Simulation summary

formula & space group & theory & result \\
\hline
YPt2In5 & Immm & r²SCAN & interband ε2 (0.5 eV) 62; interband ε2 (0.75 eV) 42; interband ε2 (1 eV) 35; interband ε2 (1.25 eV) 31; interband ε2 (1.5 eV) 34; interband ε2 (2 eV) 30 \\
SrPd3Si (strontium palladium silicide) & #74 & r²SCAN & interband ε2 (3 eV) 10; interband ε2 (5 eV) 4.0 \\
intermetallic Pd2CuBi & #123 & r²SCAN & interband ε2 (0.5 eV) 58; interband ε2 (0.75 eV) 53; interband ε2 (1 eV) 40; interband ε2 (1.25 eV) 39; interband ε2 (1.5 eV) 31; interband ε2 (2 eV) 20 \\
HfZrBiP (hafnium zirconium bismuth phosphide) & #187 & r²SCAN & interband ε2 (0.5 eV) 54; interband ε2 (0.75 eV) 44; interband ε2 (1 eV) 33; interband ε2 (1.25 eV) 27; interband ε2 (1.5 eV) 22; interband ε2 (2 eV) 17 \\
TbPd2Sn & Fm-3m & r²SCAN & interband ε2 (3 eV) 8.9; interband ε2 (5 eV) 11 \\
NiRh2Se4 (nickel rhodium selenide) & #12 & r²SCAN & interband ε2 (0.5 eV) 46; interband ε2 (0.75 eV) 37; interband ε2 (1 eV) 32; interband ε2 (1.25 eV) 27; interband ε2 (1.5 eV) 24; interband ε2 (2 eV) 20 \\
intermetallic MnFeZnGa & #119 & r²SCAN & interband ε2 (3 eV) 11; interband ε2 (5 eV) 9.8 \\
intermetallic Sr4Pd2In3 & #12 & r²SCAN & interband ε2 (0.5 eV) 73; interband ε2 (0.75 eV) 45; interband ε2 (1 eV) 34; interband ε2 (1.25 eV) 21; interband ε2 (1.5 eV) 21; interband ε2 (2 eV) 11 \\
HfVP & Pnma & r²SCAN & interband ε2 (3 eV) 16; interband ε2 (5 eV) 9.9 \\
ZrRu2 & P63/mmc & r²SCAN & interband ε2 (3 eV) 24; interband ε2 (5 eV) 11 \\
Nb2CuP (niobium copper phosphide) & #11 & r²SCAN & interband ε2 (3 eV) 17; interband ε2 (5 eV) 10 \\
intermetallic MoNiPd & #44 & r²SCAN & interband ε2 (3 eV) 27; interband ε2 (5 eV) 8.9 \\
intermetallic Rh2SnBi & #26 & r²SCAN & interband ε2 (0.5 eV) 17; interband ε2 (0.75 eV) 35; interband ε2 (1 eV) 44; interband ε2 (1.25 eV) 28; interband ε2 (1.5 eV) 26; interband ε2 (2 eV) 20 \\
Y2ScRhAl3Si2 & #38 & r²SCAN & interband ε2 (0.5 eV) 22; interband ε2 (0.75 eV) 9.9; interband ε2 (1 eV) 17; interband ε2 (1.25 eV) 21; interband ε2 (1.5 eV) 21; interband ε2 (2 eV) 21 \\
Nb4NiSi (niobium nickel silicide) & #97 & r²SCAN & interband ε2 (0.5 eV) 104; interband ε2 (0.75 eV) 58; interband ε2 (1 eV) 48; interband ε2 (1.25 eV) 38; interband ε2 (1.5 eV) 30; interband ε2 (2 eV) 22 \\
intermetallic Mg3PtIn3 & #194 & r²SCAN & interband ε2 (3 eV) 9.2; interband ε2 (5 eV) 3.3 \\